Crystal & Space group & Method & Formation enthalpy [eV atom⁻¹] \\
\hline
Mo$_{2}$SbS$_{2}$ & P2$_{1}$/m, #11 & DFT (PBEsol) & -0.62 \\